Computed values

According to HSE06, silicon on the yttrium site next to an interstitial hydrogen atom in C-type yttrium oxide (charge +1, spin 1/2, on the Y site with 6 O at a mean 2.28 Å, about C1 symmetry, nucleus: Si with 3 O at 1.66 to 1.67 Å, part of the defect and with the most spin) (remark: this charge is never the stable one; the isotropic part lacks core polarization) has an isotropic ²⁹Si hyperfine coupling a of -864 MHz and an axial ²⁹Si hyperfine coupling b (A∥ = a + 2b) of -49.0 MHz.